Simulation summary

Compound & Space group & System & Theory & Remark & Result \\
\hline
NaCaAsO₄ & No. 82 & - & r²SCAN & - & conduction-band effective mass 0.52 m_e \\
TiCrMo & No. 74 & - & HSE & without LO-TO splitting & maximum zone-center phonon frequency (no LO-TO splitting) 387 1/cm \\
Fe₂AgAl₃ & No. 123 & - & DFT-LDA & - & net magnetic moment μ 0.1 μB per atom \\
Sc₃Ir₂Ga & No. 123 & - & HSE & - & formation energy -1.0 eV/atom \\
Cd₆MgSe₃Te₄ & No. 160 & - & r²SCAN & - & V/N 32 Å³ per atom \\
Ba₂MgCdZn₂Se₆ & No. 12 & - & DFT-LDA & - & theoretical energy gap 1.8 eV \\
FeMn3Al4 & P4/mmm & - & r²SCAN & - & electronic DOS in a window of about ±0.2 eV centered on the Fermi energy 0.615 states/eV per atom; spin polarization near E_F -41.16 %; largest single-site spin moment (m_max) 2.946 μB \\
V₄CuGa & No. 65 & - & DFT-LDA & - & electronic DOS in a window of about ±0.2 eV centered on the Fermi energy 1.407 states/eV per atom \\
GaSiO3 & P-31m & +2.25% shear strain between [0001] and [11-20] & BEEF-vdW & - & theoretical energy gap 3.5 eV \\
CuGa₇ & No. 225 & - & PET-OMat-S (machine-learned potential) & - & lowest ω_opt(Γ) (< 0 if imaginary) -38.47 1/cm \\
GaInAsSb & No. 156 & (112̄0) plane strained biaxially by -0.75% & r²SCAN & - & strain perpendicular to the (112̄0) plane 0.540 % \\
Hf₂Mo₂CN₃ & No. 123 & - & SevenNet-0 (machine-learned potential) & without LO-TO splitting & maximum zone-center phonon frequency (no LO-TO splitting) 485 1/cm \\
LaRu₂As₂ & No. 139 & - & GGA-PBEsol & - & electronic DOS in a window of about ±0.2 eV centered on the Fermi energy 0.512 states/eV per atom; Drude ħω_p (rms average over x, y and z) 3.865 eV; intraband plasma frequency ω_p (E ∥ ab) 2.870 eV; c-axis unscreened plasma energy 5.324 eV; mean ρ_0 × λ over crystal directions 16.20 10⁻¹⁶ Ω m²; resistivity–mean free path product in the basal plane 25.64 10⁻¹⁶ Ω m² \\
MgCd₂Zn₂S₅ & No. 44 & (001) plane strained biaxially by +1% & HSEsol & - & V/N 22 Å³ per atom \\
BaSrMgMoO₆ & No. 216 & - & EV93 & - & theoretical minimum direct energy gap 2.352 eV \\
Sn2GeSe6 & R-3 & - & r²SCAN+D3(BJ) & - & formation energy -0.3 eV/atom \\
Pd2B & C2/m & - & PBEsol+DMFT & - & largest lasting magnetic moment of any d shell in the paramagnetic regime 0.014 μB; maximum instantaneous local moment of a d shell 0.835 μB; quasiparticle mass enhancement 1.035 \\
gurimite (Ba₃V₂O₈) & - & +1.5% [11̄00] uniaxial strain, lateral dimensions fixed & r²SCAN & - & lowest ω_opt(Γ) (< 0 if imaginary) 37.96 1/cm; one-third of the trace of the high-frequency dielectric tensor 3.649; polarization-averaged long-wavelength refractive index 1.910 \\
TaBSe & No. 166 & - & BEEF-vdW & - & electronic DOS in a window of about ±0.2 eV centered on the Fermi energy 0.203 states/eV per atom \\
Co₃PtN & No. 221 & - & OFR2 & - & electronic DOS in a window of about ±0.2 eV centered on the Fermi energy 0.952 states/eV per atom; spin polarization near E_F -70.00 %; largest single-site spin moment (m_max) 1.557 μB \\
V₄SnN₂Se & No. 187 & - & LDA+U & doubtful & V/N 13 Å³ per atom \\
ScZr₄TaSi₄ & No. 83 & - & MS1 & - & electronic DOS in a window of about ±0.2 eV centered on the Fermi energy 0.738 states/eV per atom \\
RuCoNiAl3 & P3m1 & - & GGA-PBEsol & - & incompressibility 194 GPa \\
Li₂CaI₄ & No. 12 & - & r²SCAN+D3(BJ)-ATM & - & V/N 36 Å³ per atom \\